Simulation summary

formula & system & method & remark & result \\
\hline
amorphous HfO2 film surface with an areal OH density of 6.7/nm² & reaction O-H* + SiMe2(NMe2)2 → O-SiMe2(NMe2)* + HNMe2 (SiMe2(NMe2)2 = bis(dimethylamino)dimethylsilane), A = 1.19 nm², P = 10 Pa & transition-state theory on ωB97M-V//r²SCAN+rVV10 & r2SCAN+rVV10 missed its lab check on sticking probabilities; one patch of a glass that a learned potential made; other bonds change too & log10 of the net rate per site in s⁻¹, ignoring competing reactions (150 °C) 0.8; log10 of the net rate per site in s⁻¹, ignoring competing reactions (250 °C) -0.2; log10 of the net rate per site in s⁻¹, ignoring competing reactions (350 °C) -1.0; log10 of the net rate per site in s⁻¹, ignoring competing reactions (450 °C) -1.5 \\
amorphous Al2O3 film surface with an areal OH density of 7.2/nm² & reaction Mo(MeCp)(CO)2(NO) → Mo(MeCp)(CO)(NO)* + CO (Mo(MeCp)(CO)2(NO) = dicarbonyl(methylcyclopentadienyl)(nitrosyl)molybdenum) at a full inhibitor layer of bis(dimethylamino)dimethylsilane (bound by SiMe2(NMe2)2 + H* → SiC4H12N* + C2H7N; 1.8 per nm²), less one molecule per cell,, A = 1.11 nm², P = 10 Pa & transition-state theory on rev-vdW-DF2//r²SCAN+rVV10 & not checked against measurements; an unconfirmed saddle; one patch of a glass that a learned potential made; the slab has a lower form; with estimated vibrations & log10 of the net rate per site in s⁻¹, ignoring competing reactions (150 °C) -9.1; log10 of the net rate per site in s⁻¹, ignoring competing reactions (250 °C) -7.8; log10 of the net rate per site in s⁻¹, ignoring competing reactions (350 °C) -6.9 \\
clean (111) facet of Cu & reaction SiH3(NiPr2) → C6H16NSi* + H* (by C-H scission; SiH3(NiPr2) = (diisopropylamino)silane), A = 0.88 nm², P = 10 Pa & transition-state theory on r²SCAN+rVV10 & this method missed its lab check on sticking probabilities; assumes that the H is carried off; with estimated vibrations & log10 of the net rate per site in s⁻¹, ignoring competing reactions (150 °C) 0.9; log10 of the net rate per site in s⁻¹, ignoring competing reactions (250 °C) 0.9; log10 of the net rate per site in s⁻¹, ignoring competing reactions (350 °C) 0.6; log10 of the net rate per site in s⁻¹, ignoring competing reactions (450 °C) 0.4 \\
amorphous SiO2 film surface with an areal OH density of 4.1/nm² & reaction O-H* + Ta(NMe2)5 → O-Ta(NMe2)4* + HNMe2 (Ta(NMe2)5 = pentakis(dimethylamido)tantalum) at a full inhibitor layer of bis(dimethylamino)dimethylsilane (bound by SiMe2(NMe2)2 + H* → SiC4H12N* + C2H7N; 2.1 per nm²), less one molecule per cell,, A = 1.45 nm², P = 10 Pa & transition-state theory on HSE06-D3(BJ)//r²SCAN+rVV10 & not checked against measurements; one patch of a glass that a learned potential made; the reference layer relaxed to a lower form; the slab has a lower form; with estimated vibrations & log10 of the net rate per site in s⁻¹, ignoring competing reactions (150 °C) 3.6; log10 of the net rate per site in s⁻¹, ignoring competing reactions (250 °C) 2.7; log10 of the net rate per site in s⁻¹, ignoring competing reactions (350 °C) 2.1 \\
bare TiN(100) slab & reaction [C6H6N]* + Mo(PhEt)2 → [C6H6N]Mo(PhEt)* + PhEt (Mo(PhEt)2 = bis(ethylbenzene)molybdenum) at a full inhibitor layer of aniline (bound by aniline → C6H6N* + ½ H2; 4.5 per nm²), less one molecule per cell,, A = 1.78 nm², P = 10 Pa & transition-state theory on rev-vdW-DF2//r²SCAN+rVV10 & not checked against measurements; a structure isn't fully relaxed; no saddle was found; the products lie above the transition state; with estimated vibrations & log10 of the net rate per site in s⁻¹, ignoring competing reactions (150 °C) -13.8; log10 of the net rate per site in s⁻¹, ignoring competing reactions (250 °C) -10.9; log10 of the net rate per site in s⁻¹, ignoring competing reactions (350 °C) -9.0 \\
NH2/NH-terminated amorphous Si3N4 (4.3 NH2/nm², 4.3 NH/nm²) & reaction N-H* + Hf(NMe2)4 → N-Hf(NMe2)3* + HNMe2 (Hf(NMe2)4 = tetrakis(dimethylamido)hafnium) at a full inhibitor layer of acetylacetone (enol) (bound by Hacac + NH2* → C5H7O2* + NH3; 3.4 per nm²), A = 1.16 nm², P = 10 Pa & transition-state theory on r²SCAN+rVV10 & not checked against measurements; from a constrained structure, not a true saddle; its edge-sharing tetrahedra may be unusually reactive; one patch of a glass that a learned potential made; the final products' energy is unknown; the slab has a lower form; with estimated vibrations & log10 of the net rate per site in s⁻¹, ignoring competing reactions (150 °C) -64.4; log10 of the net rate per site in s⁻¹, ignoring competing reactions (250 °C) -53.4; log10 of the net rate per site in s⁻¹, ignoring competing reactions (350 °C) -45.9 \\
clean (110) facet of W & reaction HfCl4 → HfCl3* + Cl* at a full inhibitor layer of diethyl sulfide (bound by Et2S → C2H5S* + C2H5*; 2.7 per nm²), less one molecule per cell,, A = 1.48 nm², P = 10 Pa & transition-state theory on rev-vdW-DF2//r²SCAN+rVV10 & not checked against measurements; the product can fall back, so it assumes a further step that takes 1 s; with estimated vibrations & log10 of the net rate per site in s⁻¹, ignoring competing reactions (150 °C) -3.0; log10 of the net rate per site in s⁻¹, ignoring competing reactions (250 °C) -2.4; log10 of the net rate per site in s⁻¹, ignoring competing reactions (350 °C) -1.9 \\
clean (110) facet of Mo & reaction Ru(tmm)(CO)3 → Ru(tmm)(CO)3* (between the inhibitors; Ru(tmm)(CO)3 = tricarbonyl(trimethylenemethane)ruthenium) at a full inhibitor layer of bis(dimethylamino)dimethylsilane (bound by SiMe2(NMe2)2 → SiC6H17N2* + ½ H2; 2.0 per nm²), A = 1.54 nm², P = 10 Pa & transition-state theory on rev-vdW-DF2//r²SCAN+rVV10 & not checked against measurements; from a constrained structure, not a true saddle; the inhibitors move aside, over an unknown barrier; the top may be a constrained point on the way into the layer; with estimated vibrations & log10 of the net rate per site in s⁻¹, ignoring competing reactions (150 °C) 0.4; log10 of the net rate per site in s⁻¹, ignoring competing reactions (250 °C) -0.2; log10 of the net rate per site in s⁻¹, ignoring competing reactions (350 °C) -0.6 \\
wz-CoO(0001) with 5.7 bridging OH nm⁻², as a model of the native oxide on cobalt & reaction [C2H3O2]* + Ru(EtCp)2 → EtCp* + [C2H3O2]Ru(EtCp)* (Ru(EtCp)2 = bis(ethylcyclopentadienyl)ruthenium) at a full inhibitor layer of acetic acid (bound by AcOH + OH* → C2H3O2* + H2O; 5.7 per nm²), less one molecule per cell,, A = 1.40 nm², P = 10 Pa & transition-state theory on r²SCAN+rVV10 & not checked against measurements; from a constrained structure, not a true saddle; the final products' energy is unknown; with estimated vibrations & log10 of the net rate per site in s⁻¹, ignoring competing reactions (150 °C) -45.6; log10 of the net rate per site in s⁻¹, ignoring competing reactions (250 °C) -37.2; log10 of the net rate per site in s⁻¹, ignoring competing reactions (350 °C) -31.5 \\
amorphous Si2N2O functionalized with NH2 at 1.7/nm², OH at 3.4/nm² and NH at 3.4/nm² & reaction N-H* + Si2H6 → N-SiH3* + SiH4, A = 1.18 nm², P = 10 Pa & transition-state theory on rev-vdW-DF2//r²SCAN+rVV10 & this method missed its lab check on sticking probabilities; its edge-sharing tetrahedra may be unusually reactive; one patch of a glass that a learned potential made; the slab has a lower form; with estimated vibrations & log10 of the net rate per site in s⁻¹, ignoring competing reactions (150 °C) -14.4; log10 of the net rate per site in s⁻¹, ignoring competing reactions (250 °C) -11.5; log10 of the net rate per site in s⁻¹, ignoring competing reactions (350 °C) -9.6; log10 of the net rate per site in s⁻¹, ignoring competing reactions (450 °C) -8.1 \\
clean (0001) facet of Ru & reaction Ru(chd)(CO)3 → Ru(chd)(CO)2* + CO* (Ru(chd)(CO)3 = tricarbonyl(1,3-cyclohexadiene)ruthenium) at a full inhibitor layer of aniline (bound by aniline → C6H6N* + ½ H2; 1.9 per nm²), less one molecule per cell,, A = 1.57 nm², P = 10 Pa & transition-state theory on r²SCAN+rVV10 & not checked against measurements; with estimated vibrations & log10 of the net rate per site in s⁻¹, ignoring competing reactions (150 °C) 4.2; log10 of the net rate per site in s⁻¹, ignoring competing reactions (250 °C) 4.0; log10 of the net rate per site in s⁻¹, ignoring competing reactions (350 °C) 3.8 \\
amorphous MoO3, OH coverage 4.1 nm⁻² (native MoOx model) & reaction HfCpCl3 → Hf(C5H5)Cl2* + Cl* (HfCpCl3 = trichloro(cyclopentadienyl)hafnium), A = 1.46 nm², P = 10 Pa & transition-state theory on HSE06-D3(BJ)//r²SCAN+rVV10 & r2SCAN+rVV10 missed its lab check on sticking probabilities; from a constrained structure, not a true saddle; one patch of a glass that a learned potential made; the product can fall back, so it assumes a further step that takes 1 s; with estimated vibrations & log10 of the net rate per site in s⁻¹, ignoring competing reactions (150 °C) -3.6; log10 of the net rate per site in s⁻¹, ignoring competing reactions (250 °C) -5.8; log10 of the net rate per site in s⁻¹, ignoring competing reactions (350 °C) -7.3; log10 of the net rate per site in s⁻¹, ignoring competing reactions (450 °C) -8.3 \\